With r²SCAN, we obtain for CoMo₂S₄ (space group No. 15) a single-crystal elastic constant C44 of 50.4 GPa, a single-crystal elastic constant C55 of 70.7 GPa, a single-crystal elastic constant C66 of 75.0 GPa, a single-crystal elastic constant C15 of -2.3 GPa, a single-crystal elastic constant C25 of 23.0 GPa and a single-crystal elastic constant C35 of 10.1 GPa.